Simulation summary

Task: estimate the rev-vdW-DF2 result for the surface step HCOOH* → HCO* + OH* on Ru (0001) precovered by 1.3 (Cp) per nm² (simulation cell of 1.59 nm² in the surface plane) (remark: this method missed its lab check on clean surfaces' barriers; an adsorbed state may be short-lived).
Answer: transition-state energy relative to the separately adsorbed products 0.73 eV

Task: estimate the rev-vdW-DF2 result for the reaction Mo(PhMe)2* → Mo(cyclo[C(CH2)CHCHCHCHCH])(PhMe)* + H* on Mo(110) precovered with 9.1 O per nm² (simulation cell of 1.75 nm² in the surface plane) (remark: this method missed its lab check on clean surfaces' barriers; the barrier may be too high, as the path starts above the reactants' lowest state; the layer rearranges into a higher form than its reference, and a lower one may exist).
Answer: transition-state energy relative to the separately adsorbed products 2.66 eV

Q: What does RPBE//rev-vdW-DF2 give for the reaction HCHO* → CH2* + O* on Ir(111) precovered with 1.9 (MeCp) per nm² (1.61 nm² cell) (remark: an adsorbed state may be short-lived)?
A: The transition-state energy relative to the separately adsorbed products is 1.08 eV.

Q: What does r2SCAN+rVV10//rev-vdW-DF2 give for Si2H6* + Cl* → SiH3SiH2* + HCl* at the Si-terminated (10-12) facet of TaSi2 with 9.2 Cl per nm² already preadsorbed (simulation cell of 1.53 nm² in the surface plane) (remark: the same calculation in rev-vdW-DF2 missed its lab check on clean surfaces' barriers; the surface itself rearranges; the layer rearranges into a higher form than its reference, and a lower one may exist; the layer has a lower arrangement that the search missed; the barrier may be too high, as the path starts above the reactants' lowest state; may include a further rebuilding of the surface; the layer is metastable)?
A: The transition-state energy relative to the separately adsorbed products is 2.37 eV.

Task: estimate the rev-vdW-DF2 result for the surface reaction Si3H8* → SiH3SiHSiH3* + H* on nickel-terminated δ-Ni2Si(100) (axes b < a < c) precovered with 13.4 silicon atoms/nm² (simulation cell of 1.05 nm² in the surface plane) (remark: this method missed its lab check on clean surfaces' barriers; the surface itself rearranges).
Answer: transition-state energy relative to the separately adsorbed products 1.87 eV